We ran revPBE0 on Yb2H3Br in P-3m1 (remark: 4f levels left out) and found that its calculated E_g^dir is 3.774 eV. We ran PBEsol on Ag2P2S7 in C2/m, #12 and found that its E_form is 0.06 eV per atom. We ran r2SCAN on BaCdPt in P4/nmm (+1.2% biaxial strain in the (001) plane) and found that its strain perpendicular to the (001) plane is -1.591 %. When Nb3MoAl2C2 in P3m1, #156 is calculated with r2SCAN, the mean atomic volume is 14.2 Å^3/atom. We ran HSE06 on Fe2Ir2Pd3 in R3m, #160 and found that its density of states N(E) averaged over approximately E_F ± 0.2 eV is 0.492 states/eV per atom, its DOS spin polarization near E_F is -40.14 % and its maximum site-projected spin moment is 3.509 μB. When InGa2NAs2 in Imm2, #44 is calculated with mBEEF, the E_form is -0.15 eV per atom. We ran r2SCAN on Au4Si in I4/m, #87 and found that its E_form is 0.15 eV per atom. We ran rev-vdW-DF2+SOC on Hf3VSe8 in R-3m, #166 and found that its maximum absolute site-resolved orbital moment m_orb is 0.036 μB. We ran rMGGAC on 4H-silicon carbide in P63mc, #186 (+1.2% shear strain between [1-100] and [0001]) and found that its m_h* (harmonic average over directions) is 0.701 m0. Experiment gives unstrained SiC (4H, P63mc) a hole mass of 1 m_e (300 K). When C6H10INO2 in P-1, #2 (at 8 GPa) is calculated with DD-r2SCANH, the calculated E_gap is 6.19 eV. We ran PBEsol on Sc4NbGa3 in I4/mmm, #139 and found that its density of states N(E) averaged over approximately E_F ± 0.2 eV is 1.093 states/eV per atom. We ran HSE06 on Ga3Y4BN8 in P3m1, #156 and found that its calculated E_gap is 1.31 eV. When Mg3Y3AuSi2 in P-62m, #189 is calculated with LDA, the mean atomic volume is 20.5 Å^3/atom. We ran rVV10 on C5H8NO3PS in P21/c, #14 (remark: doubtful) and found that its electron effective mass is 7.69 m0. We ran HSE06 on magnesium metasilicate in P21/c, #14 (+2% biaxial strain in the (100) plane) (remark: doubtful: the cell isn't fully relaxed) and found that its calculated E_gap is 6.63 eV. In the lab, unstrained MgSiO3 (enstatite, Pbca) shows a band gap of 8.8 eV (300 K, normal-incidence specular reflectance). When CaY2ZrO6 in R3, #146 (+6.75% shear strain between [0001] and [11-20]) is calculated with HSE06+BSE, the lowest direct exciton binding energy is 1.009 eV, the first bright exciton energy E_X is 5.459 eV and the refractive index at 589 nm including excitonic effects is 2.060. We ran PBEsol on Ga2GeTe4 in I-4m2, #119 and found that its density of states N(E) averaged over approximately E_F ± 0.2 eV is 0.599 states/eV per atom. When W2Ir4CuNi in P4/nmm, #129 (+3% biaxial strain in the (001) plane) is calculated with r2SCAN, the strain perpendicular to the (001) plane is -3.337 %. When Sb4Te2S in R-3m, #166 is calculated with vdW-DF3-opt2, the E_form is -0.15 eV per atom. When triple perovskite barium nickel niobate (-0.75% uniaxial strain along [11-20]) is calculated with r2SCAN (remark: doubtful), the electron effective mass is 1.16 m0. We ran HISS on Zr2InN in P63/mmc (-0.8% biaxial strain in the (0001) plane) and found that its mean atomic volume is 17.0 Å^3/atom. When Ta2RuCo in P4/mmm, #123 is calculated with WC, the magnetic moment is 0.00 μB per atom. We ran r2SCAN+D3(BJ) on ordered GeS1.5Se0.5 in Pm, #6 and found that its E_form is -0.30 eV per atom. We ran HSE06 on ordered Ba0.5Ca0.5Mg2As2 in Cmmm, #65 and found that its calculated E_g^dir is 1.285 eV. When Zr2MnIr2NiAl2 in P-4m2 is calculated with PBEsol, the unit cell dimension a is 4.364 angstrom, the lattice parameter c is 6.193 angstrom, the theoretical density is 10.34 g cm⁻³ and the ⟨d_NN⟩ is 2.668 angstrom. When Sc6WO12 in R-3, #148 is calculated with HSE06, the calculated E_g^dir is 4.870 eV. We ran PBEsol+DMFT on Mo2MnS2Se4 in P3m1, #156 (remark: not the ground state) and found that its max. long-lived d moment (PM state) is 2.687 μB and its largest instantaneous d-electron local moment is 3.036 μB. When VRhCoIr in Pmmm, #47 (+1.6% biaxial strain in the (001) plane, other dimensions held) is calculated with PBEsol, the calculated E_gap is 0.00 eV. We ran HSE06+D3(BJ) on Hf4Ni4BiSb3 in Fmm2 and found that its mean atomic volume is 19.6 Å^3/atom. We ran PBEsol on OsIn3 in P42/mnm, #136 and found that its mean atomic volume is 22.3 Å^3/atom. When CoMn in P4/mmm, #123 (on the lattice of IrMn) is calculated with rMS-RPBEl, the density of states N(E) averaged over approximately E_F ± 0.4 eV is 0.855 states/eV per atom, the DOS spin polarization near E_F is -40.98 % and the maximum site-projected spin moment is 3.730 μB. We ran SevenNet-l3i5 (machine-learned potential) on ErZn5 in P6/mmm, #191 and found that its E_form is -0.28 eV per atom.